Simulation summary

- 4H-SiC, C-site Cu, 4H polytype, quasi-cubic (k) C site, charge +3, Cu relaxed off the site, no free-carrier scattering, 1e20 defects/cm³, averaged over directions: r2SCAN + T-matrix and Boltzmann transport (remark: this method missed its lab check on dopants that give free carriers; the defect's scattering is probably a little low; may not be converged in the phonon mesh) κ_lat at 300 K with boundary scattering (L = 20 nm) 22.8 W/m·K, κ_lat at 300 K with boundary scattering (L = 100 nm) 45.4 W/m·K, κ_lat at 300 K with boundary scattering (L = 1000 nm) 73.1 W/m·K